DFT results

| crystal | system | functional | remark | result |
|---|---|---|---|---|
| substrate-free Hf₀.₅Zr₀.₅O₂ film 3 cation layers thick, cut parallel to the (100) plane of the tetragonal P42/nmc crystal | indexed on a 3.6 × 3.6 × 5.2 Å cell, Hf and Zr in alternate planes, bare | r2SCAN on r2SCAN+rVV10 geometries | not checked against measurements; the film left that phase as it relaxed, and what it became depends on the search | surface excess energy per unit area relative to the parent crystal, averaged over both sides 1.484 J/m^2; energy above the bulk monoclinic (P21/c) polymorph 1258.7 meV per cation; magnitude of the vacuum-level step across the film 0.10 eV |
| unsupported (011) nanosheet comprising 4 cationic layers of orthorhombic Pca21-ZrO₂ | polar axis c, bare, faces named by its polarization as cut | r2SCAN+rVV10 | not checked against measurements; the film left that phase as it relaxed, and what it became depends on the search | surface excess energy per unit area relative to the parent crystal, averaged over both sides 1.418 J/m^2; energy above the bulk monoclinic (P21/c) polymorph 871.9 meV per cation; vacuum-level shift on going from the negatively to the positively polarised face 0.00 eV |
| a free-standing (111) film of 5 cation layers cut from cubic P-43m HfO2 | with 2 × (O replaced by 2 F) on each face per 44 Å² cell | LDA on r2SCAN+rVV10 geometries | not checked against measurements; the film left that phase as it relaxed, and what it became depends on the search | slab excess energy over the bulk crystal and isolated HF and H₂O at 0 K, divided by the combined area of both faces -0.204 J/m^2; formation energy relative to bulk monoclinic P21/c and gas-phase HF and H₂O at 0 K 71.1 meV per cation; magnitude of the vacuum-level step across the film 0.00 eV |